Q: What does r²SCAN give for a Ga atom (bonded to 4 O at 1.81 to 1.85 Å) in In-Ga-Zn oxide (amorphous, 3:1:2 metal atomic ratio) (undefected host, quenched structure no. 4) (remark: such values missed their lab check; a learned potential made the glass)?
A: The quadrupole coupling C_Q of ⁷¹Ga is 9.6 MHz and the field-gradient asymmetry η is 0.68.

Q: What does CCSD(T)//ωB97X-D3(BJ) give for the gas-phase addition MoO2F2 + HI → MoO(OH)F2I (remark: not checked against measurements)?
A: The reaction enthalpy at 298 K is -11.4 kJ/mol.

Q: What does LAK give for Zr3Rh5 (Cmcm) (r2SCAN-relaxed structure, b < c < a)?
A: The product ρλ of resistivity and mean free path (constant mean free path, along a) is 22.4 ×10⁻¹⁶ Ω m², the product ρλ of resistivity and mean free path (constant mean free path, along b) is 27.0 ×10⁻¹⁶ Ω m², the product ρλ of resistivity and mean free path (constant mean free path, along c) is 27.1 ×10⁻¹⁶ Ω m² and the product ρλ of resistivity and mean free path (constant mean free path, from the conductivity's mean over directions) is 25.3 ×10⁻¹⁶ Ω m².

Q: What does a collision-limit estimate on r2SCAN-D4//PBE0-D3(BJ) give for the gas-phase reaction PCl2(NH2) → PCl2 + NH2 (remark: not checked against measurements)?
A: The log10 of an upper bound on the high-pressure rate constant in s⁻¹ (200 °C) is -16.8, the log10 of an upper bound on the high-pressure rate constant in s⁻¹ (300 °C) is -10.8 and the log10 of an upper bound on the high-pressure rate constant in s⁻¹ (400 °C) is -6.5.

Q: What does ωB97M-V/SMD//B3LYP-D4 give for the GaCl2(H2O)-PH2 + H2O2 reaction in water (Ga–P bond oxidation, cluster model of GaP) (reactants plus 3 explicit H2O, etchant conc. 1 M, multistep oxidative route) (remark: this method missed its lab check; B3LYP-D4 and ωB97M-V disagree, so the saddle may be misplaced; probably too high, as this functional overestimates saddles with a long O-O bond; the metal has fewer neighbors than in many solids, so may react far more easily than its film; the metal may hold too few waters; ωB97M-V's barriers on metals are below measured ones)?
A: The Gibbs energy barrier at 25 °C (largest rise from the reactants or any minimum reached first) is 109.0 kJ/mol and the log10 of the Eyring rate per bond in s⁻¹ (25 °C, 1 mol/L of etchant) is -6.3.

Q: What does LDA on r2SCAN+rVV10 geometries give for a freestanding (111)-oriented monoclinic ZrO2 (P21/c) thin film with a thickness of 5 cation layers (HCl coverage of 1 per 49 Å² on each side) (remark: not checked against measurements; sensitive to the arrangement of H)?
A: The magnitude of the difference between its faces' vacuum levels is 0.00 eV.

Task: estimate the scalar-relativistic r2SCAN result for an isolated pair of neutral Ca and Hf atoms (lowest electronic state found, the interaction energy over the bare nuclei's repulsion) (remark: not checked against measurements).
Answer: screening function (0.3 Å apart) 0.119, screening function (0.35 Å apart) 0.0927, screening function (0.4 Å apart) 0.0727, screening function (0.45 Å apart) 0.0570, screening function (0.5 Å apart) 0.0452 and screening function (0.6 Å apart) 0.0297

Q: What does HSE06 ΔSCF on r2SCAN+rVV10 geometries give for a Cl atom (in Cl4Si2; bonded to Si; Cl-Si 2.17 Å) of the adsorbed product of the step N-H* + N-Si(SiCl3)Cl2* → (N)2Si(SiCl3)Cl* + HCl (earlier: Si2Cl6 binds at N-H and loses Cl as HCl; SiCl3 = trichlorosilyl) on NH2/NH-terminated β-Si3N4(0001) with 6.0 NH2 nm⁻² and 6.0 NH nm⁻² (areal coverage of 0.67 per square nanometer) (remark: not checked against measurements; the product may have lower forms)?
A: The core-level Cl 2p3/2 binding-energy shift (relative to Cl bonded to Si in gaseous Si2Cl6) is -4.32 eV.